Calculated properties

formula & system & theory & remark & substrate workfunction (WF) before SAM deposition [eV] \\
\hline
pristine TiC(100) & ordered monolayer of the thiol C8H18S (R-SH → RS* + ½ H2, R = octyl), 5.36 molecules/nm², 1 per cell & optB88-vdW on rev-vdW-DF2 geometries & not checked against measurements; noisy by about 0.05 eV & 4.69 \\